A Sb atom (in Cl2Sb; bonded to 2 Cl, and to Si of the surface) of the adsorbed product of the step Si-H* + SbCl3 → Si-SbCl2* + HCl on Si(100)-(2×1), with one H on each dimer atom (coverage 0.85 per nm²) was studied in HSE06 ΔSCF on r2SCAN+rVV10 geometries (remark: its lab check passed, but had no case like this; its calibration, in a metal, may not carry over; the product may have lower forms; less sure, as electrons probably drifted into a level that the hole pulls down), where its BE(Sb 3d5/2) relative to E$_{vac}$ of the surface prior to adsorption (single-line experimental calibration) equals 534.70 eV.